PET-OMat-S (machine-learned potential) predicts that Co4NiTa in F-43m (remark: without LO-TO splitting) has a highest phonon wavenumber at q = 0 (without LO–TO splitting) of 383 cm^-1.

DFT-r2SCAN gives BeMg2Zn2Te5 in R3m (+1.2% uniaxial strain along [1-100]) (remark: without LO-TO splitting) a highest phonon wavenumber at q = 0 (without LO–TO splitting) of 467 cm^-1.

DFT (LDA) predicts that KHCl2 in R-3m (using the TlHCl2 cell parameters) (remark: without LO-TO splitting) has a highest phonon wavenumber at q = 0 (without LO–TO splitting) of 1000 cm^-1.

GAM predicts that CuSi in Immm (remark: without LO-TO splitting) has a highest phonon wavenumber at q = 0 (without LO–TO splitting) of 452 cm^-1.

SG4 gives B19 PtNb (-1.6% [001] uniaxial strain) (remark: without LO-TO splitting) a highest phonon wavenumber at q = 0 (without LO–TO splitting) of 228 cm^-1.

MACE-MPA-0 (machine-learned potential) predicts that Cu7Si in Fm-3m (remark: without LO-TO splitting) has a highest phonon wavenumber at q = 0 (without LO–TO splitting) of 266 cm^-1.

SevenNet-l3i5 (machine-learned potential) predicts that Mg2BaO3 in P-3m1 (remark: without LO-TO splitting) has a highest phonon wavenumber at q = 0 (without LO–TO splitting) of 509 cm^-1.

r²SCAN+D3(BJ) predicts that AuLaSTe in R-3m (remark: without LO-TO splitting) has a highest phonon wavenumber at q = 0 (without LO–TO splitting) of 251 cm^-1.